{"compound": "orthorhombic HgCd2O3", "space_group": "Imm2, No. 44", "method": "HSE06+SOC", "intrinsic carrier concentration ni at T = 300 K [cm^-3]": 2.7e+16, "intrinsic carrier concentration ni at T = 600 K [cm^-3]": 1.4e+18, "intrinsic carrier concentration ni at T = 900 K [cm^-3]": 6.9e+18}
{"compound": "Ga3AsS3", "space_group": "Cm", "method": "HSE06+SOC", "intrinsic carrier concentration ni at T = 900 K [cm^-3]": 7.9e+14}